Simulation summary

Task: estimate the PBE result for beta′-AgZn (remark: without LO-TO splitting).
Answer: highest zone-center phonon frequency 146 cm⁻¹

Task: estimate the PBEsol result for orthorhombic NbMoSi$_4$ (Cmme).
Answer: density of states within about 0.4 eV of the Fermi level 0.281 states/eV per atom